Computed values

| Formula | Symmetry | Case | Method | Remark | Result |
|---|---|---|---|---|---|
| monoclinic zirconium dioxide | P2₁/c | defect pair of a substitutional Ti impurity at the Zr site and interstitial O, charge +2, atom: O with 2 O at 1.46 to 1.48 Å, 1 Ti at 2.22 Å and 1 Zr at 2.69 Å, part of the defect | PBEsol ΔSCF on r2SCAN geometries | such values missed their lab check; less sure, as charge may have moved towards the hole | core-level O 1s binding-energy shift (relative to the mean over O's sites in the perfect crystal) 5.28 eV |
| amorphous In-Zn oxide (In:Zn = 1:3) | - | Zn atom (bonded to 4 O at 1.92 to 2.03 Å), defect-free, quenched sample 7 | DFT-r2SCAN | such values missed their lab check; a learned potential made the glass | quadrupole coupling C_Q of ⁶⁷Zn 24.6 MHz; field-gradient asymmetry η 0.75 |
| Q³ α-cristobalite SiO₂(101) surface (4.9 SiOH nm⁻²) | - | band of the bend of CH bonded to two C and Hf (mixed with the C-C stretch of CH bonded to two C and Hf; the highest in wavenumber of 6 such; 4 modes per cell) at the reacting site before the step O-Hf(C5H5)2Cl* + H2O → O-Hf(C5H5)2(OH)* + HCl (earlier: HfCp2Cl2 binds at O-H and loses Cl as HCl), 1.6 nm² cell | r2SCAN+rVV10 | such values missed their lab check in r2SCAN+rVV10 | harmonic wavenumber of the band's lowest mode 1461 cm-1; harmonic wavenumber of the band's highest mode 1477 cm-1 |
| gaseous Co(O)H | - | name: hydridooxocobalt | binary-encounter-Bethe (BEB) theory on G0W0 levels//ωB97X-D3(BJ) | not checked against measurements | total electron-impact ionization cross section at 12 eV 0.114 Å²; total electron-impact ionization cross section at 15 eV 0.783 Å²; total electron-impact ionization cross section at 20 eV 1.96 Å²; total electron-impact ionization cross section at 30 eV 3.51 Å²; total electron-impact ionization cross section at 50 eV 4.92 Å²; total electron-impact ionization cross section at 70 eV 5.39 Å² |
| c-BN:O (F-43m) with O_N on 1.56% of N sites, 1.3×10²¹ cm⁻³ | - | periodic array of neutral dopants, at the undoped r2SCAN lattice, no spin-orbit coupling | LAK on r2SCAN geometries | not checked against measurements | number of free electrons per dopant 1 |
| clean β-Ga₂O₃(010) slab | - | ordered monolayer of the thiol C18H38S (R-SH → RS* + H*, R = octadecyl, H* on a surface anion), 2.91 molecules per nm², 2 per cell | rev-vdW-DF2 | - | number of gauche bonds in the tails 0 per cell; mean number of bonds to the surface 1.5 per molecule; mean bond length from the molecule's S to the surface's Ga 2.33 Å |
| reaction Cu(P(CH3)3)(Cp)* → Cu(cyclo[CCHCHCHCH])(P(CH3)3)* + H* on Al-terminated θ-CuAl2(001) precovered with 6.6 CH3 per nm² | - | 1.83 nm² cell | RPBE//rev-vdW-DF2 | the surface itself rearranges; the layer rearranges into a higher form than its reference, and a lower one may exist; the reactant is unbound in this method, so this means little | activation barrier from the adsorbed reactant 2.67 eV |
| zinc-blende SiGe | - | substitutional Fe impurity at the Si site, an ordered alloy, charge 0, spin 2, about C3v symmetry, nucleus: Ge with 3 Si at 2.39 to 2.40 Å and 1 Fe at 2.47 Å, 2.47 Å from the atom with the most spin | DD-PBE0 on HSE06 geometries | - | net spin on the atom (in its Voronoi cell) -0.024 electrons |